Simulation summary

r2SCAN+rVV10 run on Li2OsCl6 (lithium osmium chloride) (R-3) finished: volume = 20.8 Å³ per atom
r2SCAN meta-GGA run on Y2Pd2Cu3 (C2/m) finished: volume = 17.6 Å³ per atom
DFT (PBEsol) run on Cu-Au compound Cu2Au7 (P-31m) finished: volume = 16.2 Å³ per atom
PET-OMAD-S (machine-learned potential) run on Cu2ZnSiTe2Se2 (P1) finished: volume = 23.3 Å³ per atom
PET-OMat-S (machine-learned potential) run on InAlN2 (indium aluminum nitride) (Pna21) finished: volume = 13.1 Å³ per atom
r2SCAN+D3(BJ)-ATM run on CdMgSTe (R3m) finished: volume = 28.6 Å³ per atom
PET-OMat-S (machine-learned potential) run on perovskite CrInO3 (remark: not the ground state) finished: volume = 11.0 Å³ per atom
DFT (PBEsol) run on NbNiSn (F-43m) finished: volume = 17.4 Å³ per atom
HSE06 hybrid DFT run on RhPt2Al4 (C2/m) finished: volume = 15.0 Å³ per atom
r2SCAN+D3(BJ) run on S4Sb6Se2Te3 (Cm) finished: volume = 27.9 Å³ per atom
PET-MAD-S 1.6 (machine-learned potential) run on Ba2BrCClN2 (P1) finished: volume = 25.9 Å³ per atom
DFT-LDA run on B2C8HgN8 (P-3m1) finished: volume = 15.6 Å³ per atom